When tetrakis(ethylmethylamido)hafnium adsorbed on surface-hydroxylated (-111)-oriented monoclinic HfO2 carrying 2.3 terminally bound and 2.3 bridged OH per nm² (cell footprint 1.31 nm², gas pressure set to 10 Pa) is calculated with transition-state theory on HSE06-D3(BJ)//r2SCAN+rVV10 (remark: not checked against measurements), the log10 of the equilibrium fractional coverage of the molecular (non-dissociated) precursor state at 250 °C, ignoring its reactions is 0.0.
When H2O adsorbed on a full inhibitor layer of 1-octanethiol (bound by OctSH → C8H17S* + ½ H2; 5.7 per nm²) on bare Ru(0001) (1.57 nm² cell, gas at 10 Pa) is calculated with transition-state theory on optB88-vdW//r2SCAN+rVV10 (remark: r2SCAN+rVV10 missed its lab check on layers' densities and losses), the log10 of the equilibrium fractional coverage of the molecular (non-dissociated) precursor state at 250 °C, ignoring its reactions is -9.4.
We ran transition-state theory on r2SCAN+rVV10 on methoxo(methyl)bis(methylcyclopentadienyl)hafnium adsorbed on a full inhibitor layer of aniline (bound by aniline → C6H6N* + ½ H2; 2.7 per nm²) on clean W(110) surface (cell footprint 1.48 nm², gas pressure set to 10 Pa) (remark: not checked against measurements; with estimated vibrations) and found that its log10 of the equilibrium fractional coverage of the molecular (non-dissociated) precursor state at 250 °C, ignoring its reactions is -6.1.
When H2 adsorbed on methylated amorphous SiO2 (a model of SiOCH), with 2.8 Si-CH3 and 1.4 OH per nm², carrying the product of O-H* + Mo(C6H6)2 → O-Mo(C6H6)(C6H6·H)* (cell footprint 1.45 nm², gas pressure set to 10 Pa) is calculated with transition-state theory on HSE06-D3(BJ)//r2SCAN+rVV10 (remark: not checked against measurements; one patch of a glass that a learned potential made; the slab may have a lower form), the log10 of the equilibrium fractional coverage of the molecular (non-dissociated) precursor state at 250 °C, ignoring its reactions is -7.4.
We ran transition-state theory on r2SCAN+rVV10 on tricarbonyl(trimethylenemethane)ruthenium adsorbed on a full inhibitor layer of trimethoxy(phenyl)silane (bound by SiPh(OMe)3 → SiC8H11O2* + CH3O*; 1.1 per nm²) on TiN (100), bare (cell footprint 1.78 nm², gas pressure set to 10 Pa) (remark: not checked against measurements; the adsorbed precursor has a lower state, perhaps behind a barrier; with estimated vibrations) and found that its log10 of the equilibrium fractional coverage of the molecular (non-dissociated) precursor state at 250 °C, ignoring its reactions is -7.1.
We ran transition-state theory on r2SCAN+rVV10 on tricarbonyl(trimethylenemethane)ruthenium adsorbed on a full inhibitor layer of (dimethylamino)trimethylsilane (bound by SiMe3(NMe2) → SiC5H14N* + ½ H2; 2.0 per nm²) on bare Cu(100) (1.01 nm² cell, gas at 10 Pa) (remark: not checked against measurements; with estimated vibrations) and found that its log10 of the equilibrium fractional coverage of the molecular (non-dissociated) precursor state at 250 °C, ignoring its reactions is -8.9.